Calculations on a Ga atom (bonded to 4 O; 3.96 Å from the defect) at interstitial H (charge -1; as a hydroxyl; nearest metals Ga at 2.4 Å, Ga at 2.4 Å, Ga at 2.6 Å, Ga at 2.9 Å and Ga at 3.0 Å) in Ga-Zn-O in the amorphous phase (Ga:Zn at. ratio 2:1) with r²SCAN (remark: such values missed their lab check; a learned potential made the glass; metals trap two of the electrons; includes a lasting rearrangement of the glass) yield a gallium-71 quadrupolar coupling C_Q of 8.6 MHz and an EFG asymmetry parameter η of 0.46. With ωB97M-V/SMD//B3LYP-D4, we obtain for the aqueous cleavage of the Si-H bond of Si(SiH3)2(OH)-H (a cluster model of silicon) by OH⁻ with N(CH3)4⁺ (3 further explicit waters, etchant at 1 mol/L, its parts already together, associative path) (remark: this method missed its lab check; no saddle was found, so a constrained structure stands in for it) an electronic energy of the second transition state (Si–H bond breaking) with respect to the isolated reactants of -21.9 kJ/mol. Calculations on CH3CNCH3 adsorbed on Al-terminated NiAl(100) with rev-vdW-DF2 yield a shortest C–Al bond length between adsorbate and surface of 2.07 Å, a shortest N–Al bond length between adsorbate and surface of 2.00 Å, an adsorbate C–C bond length of 1.52 Å and a length of the longest C-N bond within the adsorbed species of 1.55 Å. With r²SCAN, we obtain for the 14 O atoms (those within 4 Å of the defect) at an O vacancy (charge 0; the missing O was bonded to 1 Ga and 3 Zn; nearest metals Zn at 1.5 Å, Ga at 2.2 Å, Zn at 2.4 Å, Zn at 2.6 Å and Ga at 3.1 Å) in amorphous multicomponent oxide with In, Ga and Zn cations in a mole ratio of 1:3:6 (remark: not checked against measurements; a learned potential made the glass; it may ionize in a larger cell) an average initial-state O 1s core-level binding energy shift relative to the same atoms in the defect-free structure of 0.00 eV. With HSE06, we obtain for an O vacancy near the interface of orthorhombic Hf0.5Zr0.5O2(100) on amorphous Al2O3 (3.4 Å into the amorphous Al2O3 from interface 1, at a site bonded to 3 Al) (remark: one site in one model; this method missed its lab check) a Fermi contact coupling of 27Al at the atom carrying the most spin, charge state +1 of 600.9 MHz. Calculations on an antimony-on-gallium substitution in wurtzite gallium mononitride (space group P6$_{3}$mc) (defect charge +1, spin moment 1 μ$_{B}$, 1×10²⁰ defects per cm³, phonon-electron scattering not included) with PBEsol (partly with r²SCAN force constants) + T-matrix and Boltzmann transport (remark: the same calculation in r2SCAN missed its lab check on dopants that give free carriers; the defect's scattering is probably a little low; leaves out scattering by the defect's spin or reorientation) yield a lattice thermal conductivity perpendicular to the c axis at 300 K of 80.0 W/m·K and a κ$_{L}$ ∥ c at 300 K of 78.3 W/m·K. Calculations on an O atom (in Cl2HO3Si; bonded to O and Si) of the adsorbed product of the step O-SiHCl2* + O3 → O-SiCl2(OOOH)* (earlier: SiHCl3 binds at O-H and loses Cl as HCl) on hydroxylated α-cristobalite SiO$_{2}$(101) (single silanols, 4.9 OH/nm²) (surface coverage 0.61 nm⁻²) with r²SCAN+rVV10 (remark: the product may have lower forms) yield an O–O bond length of 1.48 Å, an O-Si bond distance of 1.65 Å and a Δz above the uppermost heavy atom of the adsorbate-free surface of 2.1 Å. With LAK on r²SCAN geometries, we obtain for F-43m InSb containing 4.5×10²⁰ cm⁻³ of Si_In defects (3.12% of In sites) (neutral dopant repeated periodically, cell clamped at the dopant-free r2SCAN+rVV10 lattice, SO coupling ignored) (remark: not checked against measurements; the sampled k-points may miss some valleys) a Fermi level referenced to the CBM in the charged, jellium-compensated undoped cell with as many conduction electrons of 0.859 eV.